DFT results

Q: What does PBEsol give for neutral titanium on the barium site (Ti_Ba) in tetragonal barium metatitanate (P4mm) (40 atoms per supercell) (remark: doubtful: the moment doesn't fit the electron count, so bands are partly filled on this k-mesh)?
A: The net spin magnetization integrated over the cell is 1.108 μ_B and the highest spin magnetic moment among all atomic sites is 0.761 μ_B.

Q: What does PBE give for a (10-10)-oriented surface of CoFe (R-3m) (4.3 Å thick film)?
A: The net spin moment is 2.2 μB/atom.

Q: What does PBEsol give for a (11-20)-oriented surface of BInP2 (R3m) (5.4 Å thick film)?
A: The specific surface energy is 0.2 J/m².

Q: What does PBE give for the (100) surface of HfO2 (Pca21) (7.9 Å film) (remark: doubtful: the cells may differ in a second way, such as a distortion that only some of them made, so their differences needn't come from the stated change)?
A: The specific surface energy is 1.2 J/m².

Q: What does WC give for a (0001)-oriented surface of A-type yttrium sesquioxide (17.7 Å thick film)?
A: The specific surface energy is 0.9 J/m².
Measurements on Y2O3 (cubic, Ia-3) find a mean surface energy of 1.66 J/m² (surface enthalpy).

Task: estimate the PBE result for a substitutional carbon impurity at the nitrogen site (C_N) (4-fold site) in N2O3Zr3 (Cmc2_1) (doped with 25% carbon).
Answer: lattice parameter a 4.037 Å, cell length b 10.78 Å, c-axis lattice parameter 10.84 Å, average bond length at the dopant site (4 nearest neighbors) 2.223 Å and relative change in volume per atom 1.255 %

Task: estimate the PBE result for a substitutional zinc impurity at the aluminum site (Zn_Al) in Al2NbRu4Ti (R-3m) (site fraction 1/8) (remark: doubtful: it includes the strain energy of another functional's geometry).
Answer: energy of substitution 1.8 eV

Q: What does r2SCAN give for the (010) surface of In5NP3As (Imm2) (6.1 Å film)?
A: The nearest-neighbor distance averaged over all atoms is 2.433 Å, the slab thickness between the outermost nuclei is 4.836 Å and the minimum interatomic distance is 2.165 Å.

Task: estimate the B3LYP+D4 result for Cd substituting for Li in KLiSe (P4/nmm) (1 in 16) (remark: doubtful).
Answer: net spin magnetization integrated over the cell 1 μ_B and highest spin magnetic moment among all atomic sites 0.136 μ_B

Task: estimate the PBE+D3 result for In2Sb2SeTe5 (Cm).
Answer: ΔE_f -0.2 eV/atom

Task: estimate the rSCAN result for a substitutional antimony impurity at the titanium site (Sb_Ti) in Ba2NbO6Ti (P4/mmm) (site fraction 1/4) (remark: doubtful: it includes the strain energy of another functional's geometry).
Answer: energy of substitution 6.7 eV

Q: What does PBE give for N5Sc4Y (C2/m)?
A: The average volume per atom is 12 Å³/atom.

Task: estimate the PET-MAD-S 1.6 (machine-learned potential) result for Ga3InN4 (P-43m).
Answer: largest normal-mode wavenumber at the simulation cell's Brillouin-zone center 666.6 cm-1 and ΔE_mix vs. F-43m GaN and F-43m InN 45.25 meV/atom

Task: estimate the PBEsol result for AlCuIn (Fmmm).
Answer: average volume per atom 17 Å³/atom

Q: What does PET-MAD-S 1.6 (machine-learned potential) give for a (110)-oriented surface of cubic trisodium bismuthide (16.1 Å thick film)?
A: The specific surface energy is 0.4 J/m².

Task: estimate the PBEsol result for In3GaN4 (Pm-3m) (remark: doubtful: the cell and its end members may not have kept one structure).
Answer: ΔE_mix vs. Fm-3m GaN and Fm-3m InN 77.34 meV/atom

Q: What does PBEsol give for a neutral Mo vacancy (site 1 of 2) in Mo3CrN4 (P-6m2) (32-atom cell)?
A: The average displacement of first-nearest-neighbor atoms away from the defect site is 0.025 Å and the greatest distance moved by any host atom is 0.148 Å.

Q: What does HSE06@PBE give for a 2D slab of boron nitride (BN) (Fmm2) (N = 4 layers)?
A: The electron affinity is 1.5 eV.
Experiment gives BN (cubic, F-43m) an electron affinity of -0.3 eV.

Q: What does PBEsol+D3(BJ) give for a (110)-oriented surface of rock-salt strontium monoselenide (13.2 Å thick film)?
A: The IP is 4.1 eV.

Q: What does PET-OMat-S (machine-learned potential) give for icosahedral boron arsenide (B6As)?
A: The average volume per atom is 9 Å³/atom.

Task: estimate the revTPSS result for neutral phosphorus on the silicon site (P_Si) in P4Si3 (I-43d) (28 atoms per supercell).
Answer: N(E) within ~0.4 eV of E_F 0.215 states/eV per atom

Task: estimate the PBEsol result for Fe2PdPt (Pmmm).
Answer: average volume per atom 13 Å³/atom

Q: What does PBE give for a (100)-oriented surface of MoTaW (Fmm2) (7.9 Å thick film)?
A: The work function Φ is 4.1 eV.

Task: estimate the HSE06@PBE result for a (11-20)-oriented surface of LiS2Y (R-3m) (7.7 Å thick film).
Answer: computed band gap E_g 3.3 eV